DFT results

At the OFR2 level, In substituting for Sn in Pd5SnP [P4/mmm] (1 in 4) (remark: doubtful: it includes the strain energy of another functional's geometry) shows a substitutional energy of -0.35 eV.

According to r2SCAN+rVV10, I substituting for Te (site 6 of 7) in Zr3TiSeTe7 [P3m1] (1 in 21) has a substitutional energy of -0.49 eV.

At the DFT-HSE06 level, the Sc(Nb) defect in L10 NbIr (substituted fraction x = 1/16) shows a substitutional energy of -0.36 eV.

According to PET-OMat-S+D3(BJ) (machine-learned potential), the Sb(Se) defect (site 2 of 2) in Cd2Hg3S3Se2 [Imm2] (substituted fraction x = 1/6) has a substitutional energy of 1.70 eV.

According to optB86b-vdW, the Al(Ge) defect in Rh3Ge2 [P-3m1] (substituted fraction x = 1/12) (remark: doubtful: it includes the strain energy of another functional's geometry) has a substitutional energy of -0.52 eV.

At the SevenNet-0 (machine-learned potential) level, the Ni(Pt) defect (next to 8 Al and 2 Cu) in RhPt2CuAl8 [P422] (substituted fraction x = 1/4) shows a substitutional energy of 0.98 eV.

At the MACE-MPA-0 (machine-learned potential) level, the Zn(Cr) defect in chromium antimony triselenide [Pnma] (substituted fraction x = 1/8) shows a substitutional energy of 0.36 eV.

At the DFT-PBEsol level, the Mg(Al) defect (site 2 of 4) in kyanite (Al2SiO5) [P-1] (substituted fraction x = 1/8) shows a substitutional energy of 3.39 eV.

According to DFT-r2SCAN, the Ta(Al) defect in aluminium antimonide [F-43m] (substituted fraction x = 1/27) has a substitutional energy of 2.85 eV.

At the DFT-r2SCAN level, the Ga(Si) defect (site 5 of 6) in Ti3VSi8 [C2] (substituted fraction x = 1/24) shows a substitutional energy of -0.11 eV.

According to DFT-HSE06, the Sn(Ga) defect (9-fold site) in CaAg6Ga4 [P-6m2] (substituted fraction x = 1/12) has a substitutional energy of 0.36 eV.

According to WC, Sb substituting for Pb (site 1 of 2) in Pb3SnSe4 [Pmn21] (1 in 12) (remark: doubtful: it includes the strain energy of another functional's geometry) has a substitutional energy of 1.17 eV.

At the DFT-HSE06 level, the In(Cu) defect in stannite Cu2HgSiTe4 (substituted fraction x = 1/8) (remark: doubtful: it includes the strain energy of another functional's geometry) shows a substitutional energy of 1.77 eV.

According to DFT-PBEsol, the Ni(Zn) defect (next to 4 Al, 4 Hf and 4 Zn) in Hf2Zn3Al3 [Pmmm] (substituted fraction x = 1/12) has a substitutional energy of 0.01 eV.

According to DFT-r2SCAN, the Tl(Sn) defect in α-tin(II) oxide [P4/nmm] (substituted fraction x = 1/16) (remark: doubtful: it includes the strain energy of another functional's geometry) has a substitutional energy of 0.46 eV.

At the DFT-PBEsol level, P substituting for B in Ti2TaB6 [P6/mmm] (1 in 18) shows a substitutional energy of 3.14 eV.

According to DFT-PBEsol, the C(N) defect in ditungsten nitride [P6_3/mmc] (substituted fraction x = 1/8) has a substitutional energy of 0.92 eV.

According to r2SCAN+D3(BJ)-ATM, Br substituting for Se (site 1 of 2) in MgAg2SiSSe3 [Cm] (1 in 12) (remark: doubtful: it includes the strain energy of another functional's geometry) has a substitutional energy of 0.62 eV.

According to DFT-PBEsol, the Ge(Si) defect (6-fold site) in BaAu6Si8 [R-3] (substituted fraction x = 1/16) has a substitutional energy of 0.21 eV.

According to PBEsol+D3(BJ), the Sn(B) defect in chalcopyrite CuBS2 (substituted fraction x = 1/8) (remark: doubtful: it includes the strain energy of another functional's geometry) has a substitutional energy of 2.40 eV.

At the AM05 level, Si substituting for C in Ti3AuC [Pm-3m] (1 in 8) (remark: doubtful: it includes the strain energy of another functional's geometry) shows a substitutional energy of 4.36 eV.

According to PET-OMat-S (machine-learned potential), Ag substituting for Cu in ScCuHfSe4 [Imma] (1 in 4) has a substitutional energy of 0.13 eV.

At the DFT-HSE06 level, Cs substituting for Ba in Ba2P [Cmce] (1 in 16) shows a substitutional energy of 1.23 eV.

According to SevenNet-0+D3(BJ) (machine-learned potential), the As(Te) defect (site 1 of 2) in In4Te2SeS [R3m] (substituted fraction x = 1/8) has a substitutional energy of 0.81 eV.

At the DFT-r2SCAN level, Nb substituting for Mo in Ti3MoRuCo [P4mm] (1 in 4) shows a substitutional energy of 0.43 eV.

According to MACE-MPA-0+D3(BJ) (machine-learned potential), the I(S) defect (3-fold site) in LaCuS2 [P2_1/c] (substituted fraction x = 1/16) has a substitutional energy of 0.76 eV.

According to MACE-MPA-0 (machine-learned potential), the Nb(Hf) defect in HfZrTi2N4 [R-3m] (substituted fraction x = 1/4) has a substitutional energy of 1.55 eV.

According to DFT-r2SCAN, the Sc(Zr) defect in Hf2ZrC2 [R-3m] (substituted fraction x = 1/7) has a substitutional energy of 0.63 eV.

According to r2SCAN+rVV10, the Pb(Bi) defect in Ba2Au7Bi [P-4m2] (substituted fraction x = 1/4) has a substitutional energy of 0.05 eV.

At the r2SCAN+D3(BJ) level, Ge substituting for Si in Cu2HgSiS3Te [Cm] (1 in 4) (remark: doubtful: it includes the strain energy of another functional's geometry) shows a substitutional energy of 0.72 eV.

At the DFT-HSE06 level, the Co(Fe) defect in double perovskite Ca2FeSbO6 (substituted fraction x = 1/4) (remark: not the ground state) shows a substitutional energy of 1.40 eV.

At the DFT-r2SCAN level, the Ge(Cd) defect in MgCdZn2O4 [I-4] (substituted fraction x = 1/5) (remark: doubtful) shows a substitutional energy of 0.96 eV.